Crystal, Symmetry, System, Theory, Remark, Result
gas-phase dissociative electron attachment e⁻ + AlMe2(OMe) → AlMe(OMe) + CH3⁻, -, -, ωB97M-V//ωB97X-D3(BJ), not checked against measurements, thermochemical threshold E_th(0 K) 3.57 eV
amorphous Al2O3 with 7.2 OH per nm², -, "reaction [C2H3O2]* + Mo(PhEt)2 → [C2H3O2]Mo(PhEt)* + PhEt (Mo(PhEt)2 = bis(ethylbenzene)molybdenum) at a full inhibitor layer of acetic acid (bound by AcOH + OH* → C2H3O2* + H2O; 5.4 per nm²), 1.11 nm² cell", r2SCAN+rVV10, an unconfirmed saddle; one patch of a glass that a learned potential made; the reference layer relaxed to a lower form; the slab has a lower form, Bader net atomic charge of the reacting O at the saddle point -1.26 e; Bader net atomic charge of the reacting Mo at the saddle point 1.16 e
zinc-blende Si0.5Ge0.5, F-43m, "substitutional Ta on the Si site (Ta_Si), an ordered alloy, charge +1, atom: Ge with 3 Si at 2.46 to 3.11 Å, 1 Ta at 2.64 Å and 1 Ge at 2.75 Å, 1.7 Å from the defect", HSE06 ΔSCF on r2SCAN geometries, such values missed their lab check; one k-point can split like atoms by about 0.3 eV, Ge 2p XPS chemical shift relative to the defect-free host -0.02 eV
gas-phase reaction As(NHtBu)3 → As(NH2)(NHtBu)2 + Me2C=CH2, -, -, transition-state theory on PBE0-D3(BJ), not checked against measurements, log10 k_uni (s⁻¹) in the high-pressure limit at 200 °C -16.6; log10 k_uni (s⁻¹) in the high-pressure limit at 300 °C -11.3; log10 k_uni (s⁻¹) in the high-pressure limit at 400 °C -7.6
BNi2, I4/mcm, -, r2SCAN + Boltzmann transport, this method missed its lab check, "a-axis phonon-limited resistivity at 673 K 24.8 micro-ohm cm; electrical resistivity due to phonon scattering at 673 K, current along c 15.9 micro-ohm cm; orientationally averaged phonon-limited resistivity at 673 K 20.9 micro-ohm cm"
"CF3COOH adsorbed on amorphous Si3N4 (NH2: 4.3 nm⁻², NH: 4.3 nm⁻²)", -, "coverage 0.86 per nm², reacted: split into C2O2F3 (on Si) and H (on N), 1 O-H bond opened", rev-vdW-DF2//r2SCAN+rVV10, "not checked against measurements; one small patch, and a learned potential made the glass; the surface is metastable, as it has a lower form; other products may be lower", reactive adsorption energy relative to the gas-phase molecule (negative = exothermic) -2.39 eV
defect complex of an oxygen vacancy and an added fluorine atom near the a-HfO2/a-InGaZn4O7 heterointerface, -, distance from interface 1 into the amorphous InGaZn4O7: 6.7 Å, r²SCAN, one site in one model; a lower structure may be missing; not checked against measurements, "energy to release F to an interstitial site 6.1 Å into amorphous InGaZn4O7, Fermi level at the VBM of amorphous InGaZn4O7 0.88 eV; fluorine binding energy with respect to interstitial F 6.1 Å into amorphous InGaZn4O7 (positive = bound), Fermi level in the middle of the amorphous InGaZn4O7 band gap 0.88 eV; F binding energy relative to interstitial F 6.1 Å into a-InGaZn4O7, positive if bound, E_F at the CBM of a-InGaZn4O7 0.88 eV"
amorphous InGaZnO4 surface at a coverage of 6.9 OH per nm², -, "C atom (bonded to 3 H and C; one of 3 alike) of intact adsorbed InEt3, adsorption density 0.86 nm⁻²", r2SCAN ΔSCF on r2SCAN+rVV10 geometries, "not checked against measurements; one small patch, and a learned potential made the glass; the surface is metastable, as it has a lower form", core-level C 1s binding-energy shift (relative to C bonded to 3 H and C in gaseous InEt3) -1.05 eV; initial-state part of the C 1s shift (relative to C bonded to 3 H and C in gaseous InEt3) -0.01 eV; final-state (screening) part of the C 1s shift (relative to C bonded to 3 H and C in gaseous InEt3) -1.04 eV
F-decorated Σ5 (310)[001] symmetric tilt grain boundary in bcc W, -, "interstitial, 1.26 solute atoms/nm²", r2SCAN + Landauer transport, this method missed its lab check on pure metals' clean boundaries; may not be converged, "solute-induced increase in specific grain boundary resistance 0.080 fΩ m²; resistance-area product 1.21 fΩ m²; mean probability of electron backscattering at the interface 51.3 %; area-normalised Landauer conductance, G/A 0.4239 ×10¹⁵ S/m²"
ZnO (P63mc) with Hf on 6.25% of the Zn sites (2.6×10²¹ cm⁻³), -, "periodic array of neutral dopants, at the undoped r2SCAN lattice, no spin-orbit coupling", HSE06 on r2SCAN geometries, this method missed its lab check, "calculated E_g(doped) − E_g(undoped), taken between host-like band edges -0.571 eV"
NaCl-type MgO with 2 Be substituted for Mg per 16 formula units, -, "one quasi-random cell, (111) film at 0% biaxial strain, space group Cm, pseudocubic axes a ≤ b ≤ c", r2SCAN+rVV10, not checked against measurements; includes local shifts around the defects, average polar displacement of Mg along a 0.026 Å; site-averaged Mg polar displacement δ_b 0.026 Å; mean polar displacement Δ_Mg along c 0.011 Å; ionic polarisation using formal charges 19.7 μC cm⁻²
bare TiN(100) surface, -, "bis(ethylbenzene)molybdenum adsorbed on a full inhibitor layer of trimethoxy(propyl)silane (bound by Si(nPr)(OMe)3 → SiC5H13O2* + CH3O*; 1.7 per nm²), cell footprint 1.78 nm²", rev-vdW-DF2//r2SCAN+rVV10, not checked against measurements, molecular adsorption energy (negative if bound) -0.48 eV